Computed values

1. Ta2WGe6 [C222], Bi incorporated on the Ge sublattice (Bi_{Ge}) (next to 5 Ge, 2 Ta and 3 W), 1 in 24: PET-OMAD-S (machine-learned potential) ΔE_sub 2.38 eV
2. MgGa8 [I4/mmm]: SevenNet-l3i5 (machine-learned potential) (remark: doubtful: it relaxed to a cell whose proportions differ from the given one's by over 8%) heat of formation -0.01 eV/atom
3. Cu2NiGeO5 [C2/m]: r2SCAN+rVV10 (remark: doubtful: it includes the strain energy of another functional's geometry) heat of formation -1.19 eV/atom
4. Ga5Al2Sb7 [Cm], In incorporated on the Ga sublattice (In_{Ga}) (site 5 of 5), 1 in 15: r²SCAN theoretical widest band gap in the vicinity of the Fermi level 0.601 eV, theoretical energy gap between occupied and unoccupied states 0.601 eV
5. ZrTa2C3 [I4/mmm], (0 0 1) facet, 20.3 Å film: GGA-PBEsol density of electronic states g(E) within roughly 0.2 eV on either side of the Fermi level 0.343 states/eV per atom
6. Rh3Ga5 [P-1], Hg substituting for Ga (site 2 of 5), 1 in 20: HSE06 density of electronic states g(E) within roughly 0.4 eV on either side of the Fermi level 0.185 states/eV per atom
7. LaBS3 [P21/m]: SevenNet-0 (machine-learned potential) (remark: without LO-TO splitting) highest phonon wavenumber at q = 0 (without LO–TO splitting) 764 cm⁻¹
8. YGa3Al2 [P-3m1], (11-20) facet, 9.0 Å film: r²SCAN (remark: doubtful) density of electronic states g(E) within roughly 0.2 eV on either side of the Fermi level 0.595 states/eV per atom
9. SrScPt2Zn [I-4m2], (1 0 0) facet, 6.3 Å film: HSE06 (remark: doubtful: it includes the strain energy of another functional's geometry) specific surface energy 1.05 J m-2
10. Ba6Sr2Pd [Fm-3m]: HSE06 (remark: doubtful: it includes the strain energy of another functional's geometry) heat of formation -0.20 eV/atom
11. NbW3 [Fm-3m]: r²SCAN a 6.390 Å, theoretical density 16.40 g/cm3, mean nearest-neighbor separation 2.767 Å, minimum distance between any two atoms 2.767 Å
12. rock-salt ZrC [Fm-3m], S substituting for C, 1 in 16: GGA-PBEsol (remark: doubtful) ΔE_sub -1.45 eV
13. α-BaZrP2O8, neutral vacancy on the O sublattice (V_{O}) (site 1 of 3), 36-atom cell: DD-r2SCANH theoretical widest band gap in the vicinity of the Fermi level 6.461 eV, theoretical energy gap between occupied and unoccupied states 6.461 eV
14. HfZrTi2N4 [R-3m], (11-20) facet, 7.8 Å film: GGA-PBEsol density of electronic states g(E) within roughly 0.2 eV on either side of the Fermi level 0.517 states/eV per atom
15. Tl2HSBr, slab cut parallel to the (100) plane, about 12 Å thick (on the ordered crystal's own axes), with K for the outermost Tl: HSE06 theoretical band gap Eg 2.78 eV
16. Ca2Pb [Pnma], neutral vacancy on the Ca sublattice (V_{Ca}) (13-fold site), 24-atom cell: HSE06 theoretical energy gap between occupied and unoccupied states 0.000 eV